Task: estimate the SG4 result for the (10-10) surface of FrRb2Br3 [P-3m1] (8.6 Å film).
Answer: electron affinity χ 1.7 eV

Task: estimate the mBEEF result for the (100) surface of Au3Ag [I4/mmm] (8.1 Å film).
Answer: work function φ 4.9 eV

Task: estimate the r2SCAN meta-GGA result for a (100)-oriented LiCaBi surface [Pnma, #62] (film thickness 11.5 Å) (remark: doubtful: the cell's symmetry or starting geometry may have kept it from a lower structure).
Answer: electron affinity χ 2.7 eV

Q: What does r2SCAN+D3(BJ) give for Sn5S8Se2 [C2/m, #12]?
A: The computed Eg (direct) is 1.312 eV.

Q: What does GGA-PBEsol give for a (100)-oriented NdRh2Ge2 surface [I4/mmm, #139] (film thickness 4.1 Å)?
A: The computed Eg is 0.0 eV.

Q: What does HSE06 hybrid DFT give for a (001) surface slab of RbNaMgO2 (ca. 9 Å thick, in the ordered crystal's own setting)?
A: The ionization potential (IP) is 4.2 eV.

Task: estimate the GGA-PBEsol result for a neutral In vacancy (site 3 of 3) in In3Ga5As8 [P1] (32-atom cell, from the pure elements) (remark: doubtful).
Answer: formation energy 2.9 eV

Q: What does r2SCAN+D3(BJ) give for a neutral K vacancy (V_K) (4-fold site) in K3TcC4N4O2 [P-1, #2] (28-site supercell)?
A: The total spin magnetic moment of the cell is 1 μB and the max. atomic spin moment ms is 0.256 μB.

Task: estimate the HISS result for a (100)-oriented CdHg2Zn2Se5 surface [Imm2, #44] (film thickness 8.3 Å).
Answer: computed Eg (direct) 1.992 eV

Task: estimate the LDA (VWN) result for Hf on the La site (Hf_La) in LaZnSbS [R-3m, #166] (on 1 of 8 sublattice sites).
Answer: computed gap between the highest occupied and lowest unoccupied levels 0.000 eV

Task: estimate the GGA-PBEsol result for a neutral O vacancy (V_O) (next to 6 Mg) in Mg2ZnO3 [P-3m1, #164] (24-site supercell).
Answer: computed gap between the highest occupied and lowest unoccupied levels 1.041 eV

Q: What does r2SCAN meta-GGA give for a (11-20)-oriented UPt surface [R-3m, #166] (film thickness 8.5 Å) (remark: doubtful: the cell isn't fully relaxed)?
A: The γ_surf is 1.2 J/m².

Q: What does r2SCAN meta-GGA give for a neutral O vacancy (V_O) (site 3 of 3) in iron(II) pyrophosphate [C2/m, #12] (33-site supercell)?
A: The total spin magnetic moment of the cell is 24 μB and the max. atomic spin moment ms is 3.611 μB.

Task: estimate the r2SCAN meta-GGA result for a neutral In vacancy (site 2 of 2) in In3GaSb4 [I-42m] (40-atom cell).
Answer: avg. 1NN radial relaxation around the defect (+ outward, − inward) -0.381 Å and largest displacement of a host atom 0.384 Å

Q: What does DFT-LDA give for a 2D form of silver(II) triflate [P-1, #2] (2-layer slab)?
A: The work function φ is 7.1 eV.

Task: estimate the r2SCAN meta-GGA result for a (010) film of MgPd3P (about 8 Å thick (on the ordered crystal's own axes), with Hg for the outermost Mg).
Answer: DOS within ~0.2 eV of EF 0.567 states/eV per atom

Q: What does GGA-PBEsol give for Ga4AlAs4Sb [R3m, #160]?
A: The formation enthalpy is -0.3 eV/atom.

Task: estimate the HSE06 hybrid DFT result for a neutral Y-on-Ca antisite (Y_Ca) in CaYNi2As2 [P6_3/mmc, #194] (36-site supercell).
Answer: DOS within ~0.4 eV of EF 0.254 states/eV per atom

Q: What does r2SCAN meta-GGA give for a neutral Pd vacancy (V_Pd) (next to 11 Au and 1 Pd) in Pd3Au8 [C2/m, #12] (supercell of 33 atoms, under gold-rich conditions)?
A: The formation energy is 0.5 eV.

Q: What does MACE-MPA-0 (machine-learned potential) give for a neutral O interstitial (O_i) in PNO [I2_12_12_1, #24] (48-atom supercell, referenced to the pure elements)?
A: The formation energy is 1.3 eV.

Task: estimate the HSE06 hybrid DFT result for Pd on the Ni site (Pd_Ni) in Sc3NiZn2 [C2/m, #12] (on 1 of 4 sublattice sites).
Answer: substitution energy E_sub -1.2 eV

Q: What does HSEsol+SOC give for InGa3Se4 [P6_3mc, #186]?
A: The computed widest DOS gap near the Fermi level EF is 1.415 eV and the computed gap between the highest occupied and lowest unoccupied levels is 1.415 eV.

Q: What does r2SCAN meta-GGA give for the (010) surface of CsRbTlSb [Imm2] (6.2 Å film)?
A: The ionization potential (IP) is 1.4 eV.

Task: estimate the r2SCAN meta-GGA result for the (10-10) surface of IrPd2Te6 [P-31m] (18.5 Å film).
Answer: computed Eg 0.0 eV

Q: What does PET-MAD-S 1.6 (machine-learned potential) give for V3W3N4 [P4mm, #99]?
A: The second-order elastic constant C44 is 105.8 GPa, the Hill-averaged Poisson ratio is 0.307, the vL (polycrystal) is 6.165 km s⁻¹, the polycrystalline transverse sound velocity is 3.255 km s⁻¹ and the Debye temperature derived from elastic moduli is 495.8 K.

Task: estimate the MACE-MPA-0 (machine-learned potential) result for LaBiO2Te [Fmm2].
Answer: volume per atom 22 Å³/atom

Task: estimate the HISS result for Sc2MoO6 [P42/mnm].
Answer: computed Eg (direct) 3.749 eV and mh* (harmonic average over directions) 1.967 m0

Task: estimate the PBEsol+SOC result for Ge on the Mo site (Ge_Mo) in 2H-molybdenum ditelluride (on 1 of 8 sublattice sites) (remark: doubtful: the moment doesn't fit the electron count, so bands are partly filled on this k-mesh).
Answer: total spin magnetic moment of the cell 1.001 μB, max. atomic spin moment ms 0.252 μB and maximum absolute m_orb over all atomic sites 0.021 μB

Task: estimate the DFT-LDA result for a (010)-oriented TiNb2Mo3 surface [Cmm2, #35] (film thickness 6.8 Å).
Answer: work function φ 4.4 eV

Q: What does GGA-PBEsol give for Zn on the Ti site (Zn_Ti) in B11 TiAu (on 1 of 16 sublattice sites)?
A: The DOS within ~0.4 eV of EF is 0.674 states/eV per atom.

Q: What does r2SCAN meta-GGA give for Cd2Hg2ZnS5 [I-4m2, #119]?
A: The lattice parameter along the a axis is 4.081 Å and the c lattice constant is 29.24 Å.

Q: What does r2SCAN meta-GGA give for a (100)-oriented TaCo4Al3 surface [I4/mmm, #139] (film thickness 6.1 Å)?
A: The DOS within ~0.2 eV of EF is 0.413 states/eV per atom, the electron spin polarization in an energy window around EF is -25.20 % and the max. atomic spin moment ms is 1.108 μB.